DFT results

Within r2SCAN, Y2Co15Cu2 [C2/m, monoclinic] is found to have an E_form of -0.04 eV per atom.
Experiment gives CaWO4 (tetragonal, I41/a) a formation enthalpy of -1641 kJ/mol. Within r2SCAN+U, CaWO4 [P2/c, monoclinic] is found to have an E_form of -2.79 eV per atom.